Rh (Fm3̄m), substrate-free layer, 0.66 nm thick, parallel to the (111) plane, thickness: 3 atomic layers, top-side adsorbate: ordered H at 8 atoms/nm², temperature: 300 K, transport direction: [101̄] | RPBE on rescaled r2SCAN geometries (remark: not checked against measurements; functionals differ widely on its moments) | ballistic electrical conductance per unit transverse length: 15.1 G₀/nm | ballistic conductance normalised to cross-sectional area: 1.75 ×10¹⁵ S/m² | ballistic conductance per area normalized to the bulk value: 0.773 | conductivity relative to bulk at the same constant relaxation time: 0.469 | ballistic conductance ratio G/G_clean (same crystallographic direction): 0.860
splitting of surface-bound SiCl₄ into adsorbed SiCl₃ and one chlorine adatom on the silicon-terminated (112) face of tetragonal MoSi₂ precovered with 12.1 oxygen atoms per square nanometer, supercell area of 1.24 nm² | harmonic transition-state theory on r2SCAN+rVV10//rev-vdW-DF2 (remark: the same calculation in rev-vdW-DF2 missed its lab check on clean surfaces' barriers; the layer has a lower arrangement that the search missed; the surface itself rearranges; may include a further rebuilding of the surface) | log10 γ (reaction probability per gas-phase collision with the surface, no blocking by the layer, 300 °C): -11.4
gaseous P(iPr)Cl2, name: dichloro(isopropyl)phosphine | binary-encounter-Bethe (BEB) theory on Hartree-Fock orbitals with an ωB97M-V threshold (remark: not checked against measurements) | peak total electron-impact ionisation cross-section: 17.1 Å² | electron ionization (EI) cross-section peak energy: 72 eV
a-InGaZnO (In:Ga:Zn = 1:3:2), O atom (bonded to 1 In, 1 Ga and 1 Zn; to 1 In, 1 Ga and 2 Zn without the defect; 2.39 Å from the defect) at an O vacancy (charge +2; the missing O was bonded to 2 In, 1 Ga and 1 Zn; nearest metals In at 2.1 Å, Ga at 2.2 Å, Zn at 2.5 Å, Zn at 3.6 Å and In at 3.6 Å) | LAK on r2SCAN geometries (remark: such values missed their lab check; a learned potential made the glass) | oxygen-17 quadrupolar coupling C_Q: 4.92 MHz
a-HfO₂/a-SiO₂ MIM structure (TiN(001) electrodes, added O dose of 1.7 × 10¹⁴ atoms/cm²), N atom (bonded to 5 Ti at 2.11 to 2.17 Å and 1 Hf at 2.19 Å; in the electrode's outer plane against the amorphous HfO2) in a stack | r2SCAN ΔSCF (remark: atoms' shifts narrowly missed their lab check; one small model of the interface) | N 1s XPS peak position in binding energy (EF = 0, calibrated to one measured peak): 397.20 eV | ΔEB(N 1s) relative to the mean line inside the electrode: 0.02 eV
C₂H₂* dissociation to CHC* and H* on the Mo/N termination of β-Mo₂N(001) | harmonic transition-state theory on RPBE//rev-vdW-DF2 | log10(k1/s⁻¹), forward step, T = 200 °C: 9.9 | log10(k1/s⁻¹), forward step, T = 300 °C: 10.5 | log10(k1/s⁻¹), forward step, T = 400 °C: 10.9 | 300 °C reverse rate constant per site at unit coverages, log10(k/s⁻¹): 8.5 | log10 of the fraction of gas-phase collisions with the surface that lead to reaction at 300 °C: 0.0
Ga substituting for one Ti atom at a depth of 1.3 Å in Al-terminated Al₃Ti(110), optimized geometry has Ga off its nominal site | BEEF-vdW on rescaled rev-vdW-DF2 geometries (remark: the same calculation in rev-vdW-DF2 missed its lab check on pure metals) | Ga-on-Ti defect formation energy E_f (chemical potentials: gas-phase GaH₃ − 3/2 H₂ for Ga, elemental solid for Ti): 0.34 eV | E_seg (vs. equivalent site 4.0 Å deep, negative when this site is preferred): -0.15 eV
the aqueous cleavage of the Si-N bond of Si(NH2)3-N(SiH3)2 (a cluster model of silicon nitride) by HF with H3PO4, 3 further explicit waters, etchant at 1 mol/L, its parts already together, associative path | ωB97M-V/SMD//B3LYP-D4 (remark: this method missed its lab check; the change with temperature is unreliable; probably overstates the barrier, as another protonated group would leave first; ωB97M-V's Si-N barriers are far below those from measured etch rates) | Gibbs free energy barrier at 80 °C (largest rise from the reactants or any preceding minimum, including off-path minima): 121.2 kJ mol⁻¹ | log10 of the reaction rate per bond in 1/s from the Eyring equation at 80 °C with the preassociated etchant complex at 1 M: -5.1 | Gibbs free energy barrier at 160 °C (largest rise from the reactants or any preceding minimum, including off-path minima): 121.2 kJ mol⁻¹ | log10 of the reaction rate per bond in 1/s from the Eyring equation at 160 °C with the preassociated etchant complex at 1 M: -1.7
gaseous Ga(SiH3)2, name: bis(silyl)gallium | ωB97X-D3(BJ) | zero point energy (ZPE): 1.327 eV
gaseous RhF⁻, quartet, anion of: rhodium monofluoride | ωB97M-V//ωB97X-D3(BJ) (remark: the doublet is spin-contaminated, so the true gap may differ much; a ground state's spin is unsure) | relative electronic energy of the doublet state (quartet = 0): -0.05 eV
the gas-phase reaction YCl2(OMe) → YCl2 + OMe | a collision-limit estimate on ωB97M-V//PBE0-D3(BJ) (remark: not checked against measurements) | log10 of the upper limit to the high-pressure-limit rate constant (s⁻¹) at 200 °C: -36.7 | log10 of the upper limit to the high-pressure-limit rate constant (s⁻¹) at 300 °C: -27.2 | log10 of the upper limit to the high-pressure-limit rate constant (s⁻¹) at 400 °C: -20.6
monolayer of MoS2, with one top S in 16 missing, recoil ejection of S from the surface, topmost S, bonded to 3 Mo atoms of the slab, initial velocity along the outward normal, 1.40 nm² supercell, T = 0 K | r2SCAN molecular dynamics (remark: not checked against measurements) | energy threshold for recoil-induced ejection (E_thr): 6.43 eV | Eth(recoil)/E_removal(frozen atoms): 1.06
wurtzite GaN with 8.33% Zn and 8.33% Si on the cation sublattice, (0001) monodomain film, in-plane biaxial strain +2%, a single quasi-random Ga₄₀Zn₄Si₄N₄₈ configuration | DFT (r2SCAN) (remark: not checked against measurements) | stiffness matrix element C11: 319 GPa | stiffness matrix element C12: 101 GPa | stiffness matrix element C13: 89 GPa | stiffness matrix element C33: 350 GPa | stiffness matrix element C44: 98 GPa
Si-H/NH-terminated β-Si₃N₄(0001) (6.0 and 6.0 nm⁻², respectively), reaction Si-H* + HfCl4 → Si-HfCl3* + HCl, surface cell area 1.50 nm² | r2SCAN+rVV10 (remark: not checked against measurements) | ΔE, separated reactants → adsorbed products: 1.53 eV | energy of the separated products relative to the separated reactants: 1.73 eV | E_des of the gaseous product: 0.20 eV
gaseous ZrO(OH)2, name: dihydroxooxozirconium | B2GP-PLYP-D3(BJ)//ωB97X-D3(BJ) (remark: not checked against measurements) | VIE: 10.72 eV | adiabatic ionization energy: 9.54 eV | EA (vertical): 0.89 eV | adiabatic EA: 1.09 eV | vertical detachment energy of the anion: 1.16 eV
reaction Ru(EtCp)(dmpd)* + O* → Ru(dmpd)* + cyclo[C(CH2CH3)(O)CHCHCHCH]* on Ru(10-15), dmpd: 2,4-dimethylpentadienyl | rev-vdW-DF2 (remark: the saddle is only one stage's, and another may be higher; a lower path, on which other bonds change too, may exist; the barrier may be far too high, as the path may not begin at the reactant's lowest pose; DFT didn't follow the whole path) | Ru–C distance in the transition state, breaking bond: 2.83 Å | transition-state C–O distance for the bond being formed: 1.44 Å | ν‡ (magnitude of the imaginary frequency, fixed slab): 70 cm⁻¹ | net atomic Bader charges summed over the adsorbate in the transition state: -0.75 e | ZPE correction to the forward barrier: -0.02 eV
Si(100)-(2×1), with one NH2 and one H on each dimer, and every NH2 on the same side of the row, reaction N-H* + SiMe3(NMe2) → N-SiMe3* + HNMe2 (SiMe3(NMe2) = (dimethylamino)trimethylsilane), 1.18 nm² cell | rev-vdW-DF2//r2SCAN+rVV10 (remark: not checked against measurements) | ΔE, separated reactants → adsorbed products: -0.70 eV | energy of the separated products relative to the separated reactants: -0.31 eV | E_des of the gaseous product: 0.39 eV
a-InGaZnO (In:Ga:Zn = 1:1:2), In atom (neighbours O at 2.06, 2.08, 2.14 and 2.26 Å; nearest metal Zn at 2.99 Å; 3.03 Å from the defect) with the most spin in its sphere at an O vacancy holding one H (charge 0; as H on metal; the missing O was bonded to 1 In and 2 Zn; nearest metals Zn at 1.8 Å, Zn at 2.2 Å, Zn at 2.8 Å, In at 3.0 Å and Zn at 3.3 Å) | LAK on r2SCAN geometries (remark: not checked against measurements; a learned potential made the glass; it may ionize in a larger cell; the isotropic part lacks core polarization; this form is never the stable one in HSE06) | ¹¹⁵In hyperfine tensor average (Axx + Ayy + Azz)/3: 2592 MHz | principal ¹¹⁵In hyperfine coupling constant of least magnitude: 2518 MHz | ¹¹⁵In hyperfine coupling tensor principal component (intermediate in magnitude): 2519 MHz | principal hyperfine parameter Aii of ¹¹⁵In (largest in magnitude): 2739 MHz
bare Mo(110) slab, O atom (in C5H13O2Si; bonded to C and Si) of reacted Si(nPr)(OMe)3 (split into C5H13O2Si (on Mo) and CH3O (on Mo)), adsorbed at an areal density of 0.65/nm² | PBEsol ΔSCF on r2SCAN+rVV10 geometries (remark: not checked against measurements; other products may be lower) | core-level O 1s binding-energy shift (relative to O bonded to C and Si in gaseous Si(nPr)(OMe)3, after adding the adsorbate-free surface's work function): -0.86 eV
Al(N(CH3)2)(acac) adsorbed on Al/Ir-terminated IrAl(110), acac: acetylacetonate | rev-vdW-DF2 (remark: this method missed its lab check) | formation energy (reference states: Al(s), CH₄(g), H₂O(g), NH₃(g), H₂(g)): 2.44 eV
the gas-phase dissociative electron attachment e⁻ + MnCl(CO) → Mn(CO) + Cl⁻ | B2GP-PLYP-D3(BJ)//ωB97X-D3(BJ) (remark: not checked against measurements; spin-contaminated; a ligand is only loosely held, with no true bond) | thermodynamic threshold (T = 0 K): 0.19 eV
a-InGaZnO (In:Ga:Zn = 4:1:1), In atom (bonded to 6 O; 3.71 Å from the defect) at an O vacancy holding one H (charge +1; as H on metal; the missing O was bonded to 4 In; nearest metals In at 2.0 Å, In at 2.1 Å, In at 2.2 Å, In at 2.8 Å and In at 3.7 Å) | HSE06 on r2SCAN geometries (remark: such values missed their lab check, which had only other elements; a learned potential made the glass) | nuclear quadrupole interaction constant C_Q(¹¹⁵In): 270 MHz
wurtzite AlN with Mg on 8.33% of the cation sites and Si on 8.33% of the cation sites, (0001) film at -2% biaxial strain, one quasi-random Al40Mg4Si4N48 cell | r2SCAN+rVV10 | mean Born effective charge of aluminum at right angles to the c axis: 2.53 e | mean Z*33 of Al (3 ∥ c): 2.67 e | mean Born effective charge of magnesium at right angles to the c axis: 1.81 e | mean Z*33 of Mg (3 ∥ c): 1.93 e | mean Born effective charge of silicon at right angles to the c axis: 3.09 e | mean Z*33 of Si (3 ∥ c): 3.22 e
gas-phase electron-impact dissociative ionization e + Co(SiH₃)(CO)₄ → Co(CO)₄⁺ + SiH₃ + 2e | ωB97M-V//ωB97X-D3(BJ) (remark: not checked against measurements; far from the other functionals; the double hybrid and the other functionals disagree; a ground state's spin is unsure) | thermodynamic threshold (T = 0 K): 9.32 eV
AlN, point defect Znᵢ, N_defect = 1E+20 cm-3, zero defect charge | HSE06 (partly with r2SCAN force constants) + T-matrix and Boltzmann transport (remark: the same calculation in r2SCAN missed its lab check) | mean phonon-defect scattering rate τ⁻¹ at 2 THz from the force-constant perturbation VK alone: 0.43 ns⁻¹ | mean phonon-defect scattering rate τ⁻¹ at 3 THz from the force-constant perturbation VK alone: 3.0 ns⁻¹ | mean phonon-defect scattering rate τ⁻¹ at 4 THz from the force-constant perturbation VK alone: 85 ns⁻¹ | mean phonon-defect scattering rate τ⁻¹ at 6 THz from the force-constant perturbation VK alone: 130 ns⁻¹ | mean phonon-defect scattering rate τ⁻¹ at 8 THz from the force-constant perturbation VK alone: 160 ns⁻¹ | mean phonon-defect scattering rate τ⁻¹ at 12 THz from the force-constant perturbation VK alone: 180 ns⁻¹
the reaction cyclo[C(CH2CH3)(SiH)CHCHCHCH]* → (EtCp)* + SiH* on Ru/Si-terminated CsCl-type RuSi(110) | rev-vdW-DF2 | C–Si distance in the transition state, breaking bond: 2.53 Å | ν‡ (magnitude of the imaginary frequency, fixed slab): 111 cm⁻¹ | net atomic Bader charges summed over the adsorbate in the transition state: 0.15 e | ZPE correction to the forward barrier: -0.05 eV
SiO₂ on (001) silicon under 1.5% in-plane biaxial compression, Si atom (bonded to 3 Si at 2.31 to 2.37 Å; 0.0 Å from the defect's centre; 0.7 Å into the Si from the interface) at a Si dangling bond (backed by three Si, a centre of the Pb family) (charge -1; 0.7 Å into the Si from the interface) in a stack | hybrid DFT (HSE06) (remark: one small model of the interface) | silicon partial atomic charge (IAO scheme, ground state): -0.31 e
Ni_4/hydroxylated α-Al₂O₃(0001) with 15.3 μ-OH per nm², energetically preferred flat adsorption geometry | r2SCAN+rVV10 (remark: may include a change of the surface itself; the flat form isn't level) | closest Ni···Ni contact within the cluster: 2.28 Å | nearest-neighbour distance to surface O: 2.04 Å | qB(cluster): 0.05 e | cluster net spin magnetic moment from Hirshfeld analysis: 5.7 μ_B | adhesion energy relative to the free cluster frozen in its supported geometry (positive = bound): 2.41 eV
peroxide O-O bond arising from self-trapping of holes (net charge +2) in InGaZnO₄ glass cooled at 270 K ps⁻¹, on atoms within a few Å of an O site at the top of the valence band, originally bonded to Zn at 1.95 Å, In at 2.10 Å, Ga at 2.12 Å, Ga at 2.13 Å, Fermi level at the conduction band minimum, against the perfect film | DD-PBE0 (remark: a learned potential made the glass; not checked against measurements, and a related check on crystals missed; one site in one model; includes a lasting rearrangement of the glass) | E_form, charge state +2: 4.24 eV
polar orthorhombic (Pca21) HfO2 with In on 12.5% of the cation sites and Ta on 12.5% of the cation sites, stress-free, one quasi-random Hf24In4Ta4O64 cell, single domain, axis 1 the long one and 3 along the polarization as counted from fluorite | DFT (r2SCAN) (remark: not checked against measurements) | stiffness matrix element C11: 315 GPa | stiffness matrix element C22: 394 GPa | stiffness matrix element C33: 386 GPa | stiffness matrix element C23: 128 GPa | stiffness matrix element C13: 86 GPa | stiffness matrix element C12: 124 GPa
gas-phase reaction SiCl(CH3)3 + cyclo[OSiH2OSiH2OSiH2OSiH2] → Si(CH3)3(OSiH2OSiH2OSiH2OSiH2Cl), second reactant: a molecular model of a siloxane ring of four Si; surface modeled: silica | transition-state theory with Eckart tunneling on r2SCAN-D4//ωB97X-D3(BJ) (remark: not checked against measurements) | log10 k at 100 °C (high-pressure limit, k in cm³ molecule⁻¹ s⁻¹): -36.6 | log10 k at 200 °C (high-pressure limit, k in cm³ molecule⁻¹ s⁻¹): -32.3 | log10 k at 300 °C (high-pressure limit, k in cm³ molecule⁻¹ s⁻¹): -29.4 | log10 k at 400 °C (high-pressure limit, k in cm³ molecule⁻¹ s⁻¹): -27.3
a-InGaZnO (In:Ga:Zn = 1:1:4), O atom (bonded to 1 In and 3 Zn; 3.59 Å from the defect) at an O vacancy holding two H (charge +2; as one H on metal and a hydroxyl; the missing O was bonded to 1 In and 3 Zn; nearest metals Zn at 1.9 Å, Zn at 2.0 Å, Zn at 2.4 Å, In at 2.6 Å and Ga at 3.1 Å) | HSE06 on r2SCAN geometries (remark: such values missed their lab check; a learned potential made the glass) | oxygen-17 quadrupolar coupling C_Q: -2.13 MHz